Pb3Sn2Se2Te3 (space group C2/m) by SCAN+rVV10 (remark: doubtful: it includes the strain energy of another functional's geometry) -> formation energy from the elements -0.4 eV per atom
cubic BaIrGe (space group #198), Cs_Ba, 1 of 8 replaced by optPBE-vdW -> energy of substitution 1.9 eV
rhombohedral LiSc₂NbO₆ (space group #146), V_Sc⁰ (site 2 of 2), simulation box of 40 atoms by r2SCAN+rVV10 -> net spin magnetic moment per cell 3 μB, maximum site-projected spin moment 0.764 μB
tetragonal Sc₅Pt₄Ga (space group #123), Pt_Sc⁰ (next to 8 Pt and 6 Sc), 40-atom cell, chemical potentials of the pure elements by PET-MAD-S 1.6 (machine-learned potential) -> energy of formation 0.5 eV